Computed values

| Formula | Space group | System | Functional | Remark | Result |
|---|---|---|---|---|---|
| Al3B3N4Sb2 | Amm2 | - | PBE+D3(BJ) | - | crystallographic density D_x 4.228 g/cc; average distance from each atom to its closest neighbor 1.680 Å; unit cell dimension a 5.714 Å; b lattice parameter 3.038 Å; length of lattice vector c 18.69 Å; mean distance between the antimony site and the 2 closest atoms 2.280 Å |
| C4Hf3Zr | Cmmm | - | DFT-PBEsol | - | volume 12.3 Å³ per atom |
| Ge2Zn3 | P4/mbm | at a pressure of 4 GPa | DFT (LDA) | - | DOS within ~0.2 eV of E_F 0.353 states/eV per atom |
| Co7Ir3 | P3m1 | at a pressure of 5 GPa | rev-vdW-DF2 | - | DOS within ~0.2 eV of E_F 1.064 states/eV per atom; spin polarization near E_F -20.45 %; largest local magnetic moment (spin contribution) 1.628 μ_B |
| AsO6PbTa | P312 | - | DFT-PBE | - | lowest ω_opt(Γ) (< 0 if imaginary) 44.47 cm^-1; direction-averaged optical dielectric constant 4.917; zero-frequency electronic refractive index (directional average) 2.217 |
| BiSb3Se2Te4 | - | two-dimensional crystal, uniaxial strain of +0.8% in the sheet plane, transverse to the shortest primitive vector | DFT-PBEsol | - | in-plane transverse strain -0.170 % |
| Ga4As3P | P-43m | - | DFT-PBEsol | doubtful: the pseudopotential, basis or grid may have caused an error; without LO-TO splitting | ω_max(Γ) 351 cm^-1 |
| high-temperature clinoenstatite (MgSiO3) | C2/c | +1.5% biaxial strain in the (001) plane, other dimensions held | PET-OMat-S (machine-learned potential) | - | E_strain 3.368 meV per atom; direction-averaged in-plane stress σ_ip (positive for tension) 3.032 GPa |